DFT-r2SCAN predicts that a neutral Ge monovacancy (V_Ge) in clinopyroxene MgGeO3 (Ge-rich) has a formation energy of 9.35 eV.

DFT-r2SCAN predicts that Sn5(AsO4)3F (P63/m) has a density of 5.15 g/cm³, an energy above competing phases of 308 meV/atom and a cohesive energy of 4.23 eV/atom.

DFT-r2SCAN gives Ag2HgSiO4 (Pmn21) (remark: no self-trapped carrier was found) an electron self-trapping energy of 0.00 eV.

DFT-r2SCAN gives Be15TiS16 (I-43m) a formation energy of -1.19 eV/atom.

DFT-r2SCAN gives HgCdTe2 (C2/m, #12) a shear modulus of 9 GPa and a Young's modulus of 24 GPa.

DFT-r2SCAN gives the (21-31) surface of NbS (P-6m2) a surface energy of 1.08 J/m2.

DFT-r2SCAN predicts that Sr2PdZn (Amm2, #38) has a shear modulus of 17 GPa and a Young's modulus of 42 GPa.

DFT-r2SCAN predicts that MnBe3 (P4/mmm, #123) has a formation energy of -0.11 eV/atom.

DFT-r2SCAN gives the (10-10) surface of ScV6Ge6 (P6/mmm) a surface energy of 1.98 J/m2.

r2SCAN+U+rVV10 gives InCrO3 (Pnma, #62) a calculated band gap of 1.98 eV.

RPBE predicts that the (10-11) surface of SmNiAs (P-6m2) has an adsorption energy of H by RPBE of -0.93 eV, an adsorption energy of CH3 by RPBE of 0.03 eV and an adsorption energy of H less that of CH3 by RPBE of -0.96 eV.

DFT-r2SCAN gives AgCuCdSiSe4 (I-4) a magnetic moment of 0.00 μB/atom.

r2SCAN+rVV10 predicts that a neutral Te monovacancy (V_Te) in alpha-GaGeTe has a change of the net moment by a vacancy of 0.00 μB.

SCAN predicts that Hg2BeTe3 (Cmc2_1, #36) has a volume of 29.6 Å³/atom.

DFT-r2SCAN gives Pd4S (P-42_1c, #114) a formation energy of -0.21 eV/atom. Experimentally, it has a formation enthalpy of -16.5 kcal/mol (298 K).

HSEsol predicts that PbMg12Zn11Se24 (Pm, #6) has a density of 4.37 g/cm³ and an energy above competing phases of 49 meV/atom.

r2SCAN+rVV10 gives zinc-blende CdTe (F-43m) (face: (2 1 0)) a mean surface energy of the equilibrium shape of 0.38 J/m², a share of the equilibrium shape on its main form of face of 93 %, a flatness of the equilibrium shape of 1, an elongation of the equilibrium shape of 1, a sphericity of the equilibrium shape of 0.922 and a formation energy of a 5 nm particle of -0.410 eV per atom.

DFT-r2SCAN gives a neutral Zn vacancy in CeNi4Zn (P-6m2) (Zn-rich) a formation energy of 1.01 eV.

HSEsol predicts that orthorhombic LaYO3 (Pnma, #62) has a magnetic moment of 0.00 μB/atom.

DFT-r2SCAN predicts that a (201)-oriented Zr2WSi2 surface (P4/mbm, #127) has a surface energy of 2.24 J/m2.

DFT-r2SCAN predicts that the (10-14) surface of CoCu (R-3m) has a surface energy of 2.13 J/m2.

r2SCAN+rVV10 predicts that the (11-20) surface of La7Ta3W4O30 (R3) (against: water) has a semilocal ionisation energy of 7.51 eV and a semilocal electron affinity of 3.68 eV.

HSE06+D3 gives HgGa2SnAs4 (I-42m) a calculated band gap of 0.41 eV.

DD-r2SCANH with spin-orbit coupling predicts that Cu2BeSnSe4 (I-4) has a calculated band gap of 0.97 eV.

r2SCAN with independent particles and HSE06's gap, where absorption reaches 1 per μm gives Ca3TeO6 (P21/c) (gap: HSE06, wavelength: 589, thickness: 500) (remark: by direct transitions alone, 0.51 eV above the indirect gap) a photon energy at which absorption reaches 1 per μm of 5.96 eV.

DFT-r2SCAN predicts that a (100)-oriented CoNi3Si8 surface (Pm-3m, #221) (NSP calculation) has a work function of 4.64 eV.

DFT-HSE06 predicts that Mn16Cr7RhO32 (P-1, #2) (remark: the magnetic order is undecided) has a magnetic moment of 0.05 μB/atom.

r2SCAN+rVV10 gives a neutral Se monovacancy (V_Se) in Cu2CdGeTe2Se2 (C2, #5) a change of the net moment by a vacancy of 0.00 μB.

r2SCAN+rVV10 gives a (110)-oriented Sc2RuRh surface (Fm-3m, #225) a work function of 4.16 eV.

RPBE gives a (103)-oriented NbAs surface (I4_1md, #109) an adsorption energy of H by RPBE of -0.81 eV.

HSE06, as a correction to r2SCAN+rVV10 gives a (111)-oriented double perovskite Cs2NaScF6 surface (remark: about 1.7 eV more on a face of like energy) an ionisation energy by HSE06 of 7.98 eV and an electron affinity by HSE06 of -1.45 eV.

r2SCAN+rVV10 gives ThGeTe4 (Cmc2_1, #36) a magnetic moment of 0.00 μB/atom.